compound; system; functional; remark; quadrupole interaction constant C_Q of the ⁷¹Ga nucleus [MHz]
InGaZnO4 in the amorphous state; "Ga atom (bonded to 4 O; 3.79 Å from the defect) at an O vacancy with one H 3.5 Å away (charge -1; as H on metal; the missing O was bonded to 3 In and 1 Zn; the metals nearest to the vacant site are Zn at 1.5 Å, Zn at 1.7 Å, Zn at 1.8 Å, Zn at 2.4 Å and Zn at 3.2 Å)"; LAK on r2SCAN geometries; "such values missed their lab check; a learned potential made the glass; metals trap two of the electrons, and in HSE06 such forms are almost never as stable as charge +1; includes a lasting rearrangement of the glass"; 10.7